Nb2CP MAX phase was studied in PBEsol+SOC, where its electronic density of states near the Fermi level (within about 0.4 eV) equals 0.338 states/eV per atom.
Within rVV10, a two-dimensional (2D) nanosheet of Li2ReBr6 (P-31m) (1-layer) (remark: not the ground state) is found to have a maximum site-projected spin moment of 2.133 Bohr magnetons.
Bi substituting for Cu in delafossite CuAlO2 (R-3m) (1 in 13) was studied in HSE06, where its ΔE_sub equals 2.3 eV.
Within GGA-PBEsol, the (10-10) facet of SrIn5 (P6/mmm) (4.5 Å thick) is found to have a calculated electronic band gap of 0.0 eV.
The (10-10) facet of IrAlF6 (R-3) (7.1 Å thick) was studied in HSE06, where its calculated minimum direct energy gap equals 2.280 eV.
Within r2SCAN+D3(BJ)-ATM, a bromine-for-iodine substitution (BrI) (next to 1 Ca and 2 Sr) in ordered Sr0.5Ca0.5I2 (P2/m) (1 out of 16) is found to have a ΔE_sub of -0.5 eV.
Hf substituting for Pd (site 1 of 2) in D022 NbPd3 (I4/mmm) (1 in 27) was studied in r²SCAN, where its ΔE_sub equals 0.5 eV.
Within GGA-PBEsol, the (010) facet of Sc6ZnSe5 (C2/m) (11.4 Å thick) is found to have a surface energy γ of 1.0 J/m2.
MgZn3Ga2P2N8 (P1) was studied in r2SCAN+D3(BJ)-ATM, where its calculated electronic band gap equals 2.8 eV.
Cs3F2Cl (P-3m1) was studied in PBEsol+D3(BJ), where its effective mass of electrons equals 0.41 m_0.
A thin film exposing the (100) face of WRh2Cu (approximately 8 Å in thickness, {110}-oriented in the parent tetragonal frame, silver in place of the outermost copper) was studied in GGA-PBEsol, where its mean nearest-neighbour (NN) spacing equals 2.576 Å, its thickness between the outermost atoms equals 6.375 Å and its nearest-neighbor distance between a substituted site and the rest of the film equals 2.812 Å.
Within SevenNet-0 (machine-learned potential), YNb2O6 (C2/m) is found to have an isotropic shear modulus μ (Hill approximation) of 27.99 GPa, an aggregate Young's modulus Y (VRH) of 77.01 GPa, a polycrystalline Poisson's ratio ν (Hill average) of 0.376, a polycrystalline longitudinal sound velocity of 5.366 km s⁻¹, a transverse wave speed cT in a polycrystalline solid of 2.394 km s⁻¹ and a θD from elastic constants of 333.6 K.